tetragonal NbPt9In2 (P4/mmm)
functional: r²SCAN
Nb 4d orbital occupancy per atom: 4.0
Nb 4d-band center vs. E_F (occupied states): -4.00 eV
Pt 5d orbital occupancy per atom: 9.0
Pt 5d-band center vs. E_F (occupied states): -3.46 eV
In 5s orbital occupancy per atom: 1.2
In 5s-band center vs. E_F (occupied states): -6.48 eV

monoclinic Hf2ZrNi3PdAs4 (Pm)
functional: r²SCAN
Pd 4d orbital occupancy per atom: 9.1
Pd 4d-band center vs. E_F (occupied states): -4.02 eV
As 4s orbital occupancy per atom: 1.5
As 4s-band center vs. E_F (occupied states): -12.29 eV
As 4p orbital occupancy per atom: 3.8
As 4p-band center vs. E_F (occupied states): -4.47 eV